DFT results

1. hexagonal Pt<sub>7</sub>Fe<sub>2</sub> (space group P-62m): EAM (force field) wavenumber of the lowest-lying optical phonon at the Brillouin zone centre (negative if imaginary) 17.52 cm-1
2. tetragonal SnNa<sub>2</sub>MgS<sub>4</sub> (space group P-42m): DFT-PBEsol (remark: without LO-TO splitting) highest phonon wavenumber at q = 0 (without LO–TO splitting) 354 cm-1
3. rhombohedral As<sub>2</sub>Ge<sub>3</sub>S<sub>3</sub>Te<sub>3</sub> (space group R3m): DFT-HSE06 (remark: doubtful: it includes the strain energy of another functional's geometry) formation enthalpy 0.00 eV per atom
4. Hf4WN4 (space group I4/m): MACE-MPA-0 (machine-learned potential) mean atomic volume 12.4 Å³ per atom